crystal; symmetry; system; method; remark; result
AlSb (aluminum antimonide); F-43m, cubic; Sb-site F; r²SCAN+rVV10; -; "distance from the F atom to its nearest neighbour, Al (charge +2) 1.92 Å; displacement of the F atom from the lattice site (charge +2) 1.10 Å; distance from the F atom to its nearest neighbour, Al (charge -2) 1.80 Å; displacement of the F atom from the lattice site (charge -2) 1.34 Å"
neutral Ga atom interacting with a neutral Zr atom in vacuum; -; lowest electronic state found, relative to the separated-atom limit; scalar-relativistic PBE0; not checked against measurements; "interaction energy (1.3 Å apart) 39.37 eV; interaction energy (1.4 Å apart) 25.91 eV; interaction energy (1.5 Å apart) 17.05 eV; interaction energy (1.6 Å apart) 10.89 eV; interaction energy (1.8 Å apart) 3.941 eV; interaction energy (2 Å apart) 0.839 eV"
dangling bond on a silicon atom with two Si and one O nearest neighbors, in the vicinity of the HfSiO4/Si(001) interface; -; 0.7 Å into the Si from interface 1, the upper (001) face of Si against HfSiO4, total charge 0, reaction: Si• + H2 → Si-H + H; LC-ωPBE; "one path at one site in one model; the released atom ends up bonded, not free; the same calculation in HSE06 missed its lab check"; "energy of the initial state relative to the neutral dangling bond alone and H2 in the gas 0.18 eV; energy of the transition state relative to the neutral dangling bond alone and H2 in the gas 1.18 eV; reaction energy from separated reactants to separated products 0.86 eV"
amorphous phase of In-Ga-Zn-O with 1:1:4 cation stoichiometry; -; "Zn atom (neighbours O at 1.91, 1.91 and 1.99 Å; nearest metal Zn at 2.91 Å; 3.92 Å from the defect) at an O vacancy (charge +2; the missing O was bonded to 2 In, 1 Ga and 1 Zn; nearest metals In at 1.9 Å, Zn at 2.0 Å, Ga at 2.4 Å, In at 2.6 Å and Zn at 3.2 Å)"; LAK ΔSCF on r²SCAN geometries; "not checked against measurements; a learned potential made the glass; without the cell's charged background, about 0.2 eV higher per unit of positive charge"; core-level Zn 2p binding-energy shift (relative to its element's mean in the defect-free film) 0.74 eV
amorphous phase of In-Ga-Zn-O with 2:1:2 cation stoichiometry; -; nearest metal to an H on metal at interstitial H (charge -1); LAK on r²SCAN geometries; "such values missed their lab check, which had only other elements; a learned potential made the glass; some sites aren't minima in HSE06; some sites include a lasting rearrangement of the glass; most sites probably have a lower form"; "size of the quadrupole coupling C_Q of ¹¹⁵In (mean over 4 sites where that is In) 198 MHz; size of the quadrupole coupling C_Q of ¹¹⁵In (lowest of 4 sites where that is In) 118 MHz; size of the quadrupole coupling C_Q of ¹¹⁵In (highest of 4 sites where that is In) 334 MHz; scatter (1σ) of the size of the quadrupole coupling C_Q of ¹¹⁵In (over 4 sites where that is In) 94 MHz"
dissociation of adsorbed Si2Cl6 into 2 adsorbed SiCl3 on the Si-terminated Mo5Si3(110) surface; -; -; rev-vdW-DF2; "this method missed its lab check; the path may rise further; a lower path, on which other bonds change too, may exist; only an estimate, as no saddle converged"; "activation barrier from the adsorbed reactant 0.62 eV; energy of the transition state relative to the gas-phase reactant 0.10 eV"
wurtzite AlN with Ca on 25% of the cation sites and Ti on 25% of the cation sites; -; stress-free, one quasi-random Al24Ca12Ti12N48 cell; PBEsol; -; "static permittivity perpendicular to c (at fixed strain) 11.69; static permittivity along c (at fixed strain) 14.48"
single hydrogen atom at an oxygen vacancy site in amorphous In-Ga-Zn oxide, cation ratio In:Ga:Zn = 1:2:1; -; E_F = E_CBM, μ referenced to ½O2 and ½H2; DD-PBE0; "a learned potential made the glass; not checked against measurements"; standard deviation over sites of the formation energy (charge +1) 0.33 eV
regular O atom near the interface of amorphous Al2O3 on ZnO(11-20); -; 0.8 Å into the amorphous Al2O3 from interface 2, total charge +1, reaction: O-H → H on another O, sought towards the channel's middle; r²SCAN + transition-state theory with a kT/h prefactor; "one path at one site in one model; not checked against measurements"; "log10 of the zero-point-corrected forward rate per second (at 125 °C) 0.5; log10 of the zero-point-corrected forward rate per second (at 400 °C) 5.8"
HfZrO4; Pc; Y on Hf's site, net spin 2 μB at charge +1 and 1 μB at charge 0, in a metastable form at charge 0; r²SCAN; "the same atoms are lower as another defect; one charge would lose its carrier to a band; from an extrapolated curve; such values missed their lab check"; "relaxation energy (charge +1, from the geometry of charge 0) 0.60 eV; Huang Rhys factor (charge +1, from the geometry of charge 0) 17"
unsupported (001) nanosheet comprising 6 cationic layers of t-ZrO2 (P42/nmc); -; planes indexed using lattice constants 3.6, 3.6, 5.2 Å, after adsorption of 3 H2O on each face of the 26 Å² cell; r²SCAN+rVV10; "not checked against measurements; the film left that phase as it relaxed, and what it became depends on the search; some molecules are loosely bound and turn easily; sensitive to the arrangement of H"; "effective coordination number in cation layer 1 (counted from the face with the higher vacuum level) 6.2; effective coordination number in cation layer 2 (counted from the face with the higher vacuum level) 6.5; effective coordination number in cation layer 3 (counted from the face with the higher vacuum level) 6.6; effective coordination number in cation layer 4 (counted from the face with the higher vacuum level) 6.5; effective coordination number in cation layer 5 (counted from the face with the higher vacuum level) 6.5; effective coordination number in cation layer 6 (counted from the face with the higher vacuum level) 6.3"
B4 Ti3; Immm, orthorhombic; (111) surface orientation, [1-10] transport direction, no grain boundaries, purely diffuse surface scattering; r²SCAN + a Boltzmann size-effect model; "not checked against measurements; its bulk resistivity comes from a calculation that missed its lab check"; "square-wire resistivity at 295 K (5 nm wide) 40.4 μΩ cm; square-wire resistivity at 295 K (10 nm wide) 26.4 μΩ cm; square-wire resistivity at 295 K (20 nm wide) 19.3 μΩ cm"
AlEt3 adsorbed on Si0.5Ge0.5(100), with OH on each dimer's Si and H on its Ge, on alternate sides of the row; -; coverage 0.82 per nm², reacted: split into AlC4H11O (with OH from the surface, unbound) and C2H5 (on Si), 1 Al-C bond opened; HSE06-D3//r²SCAN+rVV10; "not checked against measurements; one random arrangement of the alloy; counts from the monomer, though the vapour can be largely dimers; other products may be lower"; reactive adsorption energy from the gas (negative if exothermic) -1.78 eV
wurtzite GaN; P63mc; Mn on Ga's site, charge -1, spin 5/2, about C3v symmetry; DD-PBE0 on HSE06 geometries; -; "net spin on all the Ga atoms 0.12 electrons; net spin on all the Mn atoms 4.52 electrons; net spin on all the N atoms 0.35 electrons"
clean NiAl(110) surface; -; P atom (bonded to 3 Cl, and to Ni of the surface) of intact adsorbed PCl3, surface concentration Γ = 1.08 nm⁻²; RPBE ΔSCF on r²SCAN+rVV10 geometries; "its lab check passed, but had no case like this; at best metastable, as a reacted form is lower"; core-level P 2p3/2 binding energy (from the Fermi level, calibrated to one measured line) 132.03 eV
reaction SiCl* → Cl* + Si* on Si-terminated hexagonal MoSi2(10-11); -; -; harmonic transition-state theory on r²SCAN+rVV10//rev-vdW-DF2; the same calculation in rev-vdW-DF2 missed its lab check on barriers; "log10 of the forward rate constant in s⁻¹ (200 °C) 3.7; log10 of the forward rate constant in s⁻¹ (300 °C) 5.2; log10 of the forward rate constant in s⁻¹ (400 °C) 6.3; log10 of the backward rate constant in s⁻¹ (300 °C, per site at unit coverages) 2.9"